Simulation summary

Calculations on the gas-phase reaction PBr → P + Br with PBE0-D3(BJ) yield a d(P-Br) to the leaving ligand in the reactant of 2.171 angstrom, a Σ(Wiberg-Mayer bond orders) to the leaving ligand of 1.27, a relaxed force constant of the bond that breaks of 256 N/m, a net charge on the dissociating ligand in the undissociated reactant from Bader analysis of -0.39 e and a vertical bond dissociation energy, electronic energy only of 297 kJ mol⁻¹. With PBE0-D3(BJ), we obtain for the gas-phase reaction PBr3 → PBr2 + Br a d(P-Br) to the leaving ligand in the reactant of 2.221 angstrom, a Σ(Wiberg-Mayer bond orders) to the leaving ligand of 0.97, a relaxed force constant of the bond that breaks of 198 N/m, a net charge on the dissociating ligand in the undissociated reactant from Bader analysis of -0.34 e and a vertical bond dissociation energy, electronic energy only of 267 kJ mol⁻¹.